Computed values

a shorted capacitor of tetragonal (P4mm) BaTiO3 (001) between Cr(001) electrodes, 16 cation planes thick, ending in TiO2 below and BaO above, bcc Cr strained to fit the film, single domain, polarized away from the top interface, reached by spontaneous reversal from the opposite polarity by HSE06 band edges on the r2SCAN+rVV10 line-up (remark: this method missed its lab check; carriers spilled into the film in r2SCAN+rVV10, so barriers and fields reflect a pinned band edge, not the interface) -> electron Schottky barrier height with polarization pointing away from the interface -0.10 eV, φBn at the interface where P points from the film into the electrode 0.42 eV, p-type Schottky barrier with polarisation pointing away from the interface 3.44 eV, hole Schottky barrier height with polarization pointing toward the interface 2.92 eV
C–Rh pair (neutral atoms, isolated), pair potential normalized to the Coulomb repulsion of the bare nuclei, lowest electronic state obtained by scalar-relativistic r2SCAN (remark: not checked against measurements) -> screening function Φ(R = 0.15 Å) 0.343, screening function Φ(R = 0.2 Å) 0.270, screening function Φ(R = 0.25 Å) 0.213, screening function Φ(R = 0.3 Å) 0.168, screening function Φ(R = 0.35 Å) 0.133, screening function Φ(R = 0.4 Å) 0.107
MoO2(CH3)Br + H → MoO2Br + CH4 reaction with all species adsorbed on Mo(110) by r2SCAN+rVV10//rev-vdW-DF2 (remark: the same calculation in rev-vdW-DF2 missed its lab check; only an estimate, as no saddle converged) -> ΔE‡ from the separately adsorbed reactants 1.83 eV
ordered In0.125Al0.875N (No. 8), interstitial Co atom (Co_i), alloy with an ordered atomic arrangement by r2SCAN with HSE06 band edges (remark: a lower state may be missing; a further charge may be stable) -> highest stable charge q 3 e, lower limit of the stable charge states -1 e